Ba6TeS5 [C2/m, monoclinic] (temperature: 300 K) was studied in r2SCAN+rVV10, where its median mean free path of heat-carrying phonons equals 64 nm, its median vg (heat carriers) equals 1.9 km/s and its κ-weighted median phonon relaxation time equals 29 ps. Within r2SCAN+rVV10, ordered Mg0.5Zn0.5Te [Pmn21, orthorhombic] (temperature: 300 K) is found to have a median mean free path of heat-carrying phonons of 260 nm, a median vg (heat carriers) of 2.0 km/s and a κ-weighted median phonon relaxation time of 140 ps. Within r2SCAN+rVV10, HfGeS4 [Cmc21] (at 600 K) is found to have a median mean free path of heat-carrying phonons of 26 nm, a median vg (heat carriers) of 2.3 km/s and a κ-weighted median phonon relaxation time of 11 ps. CaMgNiF6 [P-31c, trigonal] (temperature: 300 K) was studied in r2SCAN+U, where its median mean free path of heat-carrying phonons equals 25 nm, its median vg (heat carriers) equals 2.9 km/s and its κ-weighted median phonon relaxation time equals 7.8 ps. GeSeS [Pmm2, orthorhombic] (temperature: 600 K) was studied in r2SCAN+rVV10, where its median mean free path of heat-carrying phonons equals 16 nm, its median vg (heat carriers) equals 3.6 km/s and its κ-weighted median phonon relaxation time equals 4.8 ps. Li2Cu3(SeO3)2(SeO4)2 [C2/c, monoclinic] (temperature: 300 K) was studied in DFT-r2SCAN, where its median mean free path of heat-carrying phonons equals 28 nm, its median vg (heat carriers) equals 2.0 km/s and its κ-weighted median phonon relaxation time equals 12 ps. Within DFT-r2SCAN, ordered Mg0.5Zn0.5Se0.5S0.5 [P3m1, trigonal] (temperature: 300 K) is found to have a median mean free path of heat-carrying phonons of 100 nm, a median vg (heat carriers) of 2.3 km/s and a κ-weighted median phonon relaxation time of 40 ps. Within r2SCAN+U, ZnNiFe4O8 [R3m, rhombohedral] (temperature: 600 K) is found to have a median mean free path of heat-carrying phonons of 71 nm, a median vg (heat carriers) of 3.8 km/s and a κ-weighted median phonon relaxation time of 17 ps.